r²SCAN on r²SCAN+rVV10 geometries gives a Hf atom (in C6H18HfN3; bonded to 3 N, and to 2 N of the surface) of the adsorbed product of the step N-H* + Hf(NMe2)4 → N-Hf(NMe2)3* + HNMe2 on β-Si3N4(10-10) with 4.5 NH2 and 4.5 NH per nm² (coverage 0.76 per nm²) (remark: the product may have lower forms) a ground-state q_Bader(Hf) of 2.40 e, a Hf Bader charge (core-hole state, incl. hole charge) of 2.41 e and a number of electrons gained by the adsorbate on core-hole formation from Bader analysis, which overestimates the charge transfer of 0.29.

PBEsol on HSE06 geometries predicts that an oxygen-site vacancy (VO) in monoclinic ZrO2 (charge -1, spin 1/2, on the O site with 4 Zr at a mean 2.21 Å, about C1 symmetry, nucleus: Zr with 6 O at 2.11 to 2.22 Å, 3.31 Å from the atom with the most spin) has an atomic spin population (Voronoi partitioning) of 0.175 electrons.